| Compound | Symmetry | System | Functional | Remark | Result |
|---|---|---|---|---|---|
| Hf2Fe2Ir2AlGa | P-4m2 | 1 + 1 superlattice | PET-OMat-S (machine-learned potential) | - | Hill shear modulus 93.59 GPa; Hill-averaged Young's modulus 241.6 GPa; VRH Poisson's ratio 0.291; polycrystalline longitudinal sound velocity 4.872 km s⁻¹; S-wave velocity of the polycrystalline material 2.647 km s⁻¹; Debye characteristic temperature from elastic data 358.4 K |
| Nb2NiRu | Pmmm | 3 + 3 superlattice | DFT-PBEsol | - | atomic volume 14.6 Å³ per atom |
| LaFePdSb2 | P4/nmm | - | mTASK | - | density of electronic states g(E) within roughly 0.4 eV on either side of the Fermi level 0.695 states/eV per atom |
| Na4SiGeO6 | Cm | 1 + 1 superlattice | DFT-PBEsol | - | heat of formation -2.10 eV atom⁻¹ |
| Rb4CuAgP2 | Amm2 | 2 + 2 superlattice | DFT-HSE06 | - | mean Cu–neighbor distance (2 nearest neighbors) 2.262 Å |
| MgCoPtSi2 | C2/m | 1 + 1 superlattice | SCAN | doubtful: it includes the strain energy of another functional's geometry | heat of formation -0.50 eV atom⁻¹ |
| Rb2Zn2AsP | P-6m2 | 1 + 1 superlattice | PET-MAD-S 1.6+D3(BJ) (machine-learned potential) | - | Debye characteristic temperature from elastic data 283.8 K |
| B2AsP | P-4m2 | 1 + 1 superlattice | GFN1-xTB (tight binding) | - | atomic volume 12.5 Å³ per atom |